Calculated properties

With DFT-PBEsol, we obtain for a (10-10)-oriented Y2CO surface (R-3m) (4.0 Å film) an average nearest-neighbor distance of 2.168 Å, an extent of the slab's atomic coordinates along the surface normal of 4.523 Å and a closest atom–atom distance of 1.831 Å.

Calculations on a (11-20)-oriented 211 MAX phase Ti2AlC surface (4.6 Å film) with DFT-PBE yield an average nearest-neighbor distance of 2.218 Å, an extent of the slab's atomic coordinates along the surface normal of 2.936 Å and a closest atom–atom distance of 2.015 Å.

With DFT-PBEsol, we obtain for a (110)-oriented BaSrBiCl surface (P4/mmm) (6.6 Å film) an average nearest-neighbor distance of 3.205 Å, an extent of the slab's atomic coordinates along the surface normal of 3.922 Å and a closest atom–atom distance of 3.083 Å.

With DFT-PBEsol, we obtain for the (001) surface of MgZr2O5 (Cmcm) (5.2 Å film) an average nearest-neighbor distance of 1.935 Å, an extent of the slab's atomic coordinates along the surface normal of 4.317 Å and a closest atom–atom distance of 1.837 Å.

Calculations on a 2D sheet of platinum disulfide (P-3m1) (4 layers) with PBE+D3(BJ) yield an average nearest-neighbor distance of 2.393 Å, a thickness between the outermost atoms of 16.59 Å and a mean interlayer d-spacing of 4.714 Å.

Calculations on the (001) surface of AlN (Fm-3m) (4.0 Å film) with DFT-r2SCAN yield an average nearest-neighbor distance of 2.019 Å, an extent of the slab's atomic coordinates along the surface normal of 2.111 Å and a closest atom–atom distance of 2.019 Å.

With DFT-PBEsol, we obtain for a (100)-oriented WMo surface (Cmmm) (4.7 Å film) an average nearest-neighbor distance of 2.642 Å, an extent of the slab's atomic coordinates along the surface normal of 2.956 Å and a closest atom–atom distance of 2.629 Å.

With rev-vdW-DF2, we obtain for a 2D sheet of GST124 (R3m) (2 layers) an average nearest-neighbor distance of 2.986 Å, a thickness between the outermost atoms of 24.98 Å and a mean interlayer d-spacing of 13.90 Å.